Calculated properties

Crystal & Symmetry & Case & Theory & Lowest optical phonon at the zone centre (negative if imaginary) [cm⁻¹] \\
\hline
rhombohedral HgCd$_4$SSe$_4$ & R3m, rhombohedral & +1.6% (0001) biaxial strain & DFT-HSE06 & 22.63 \\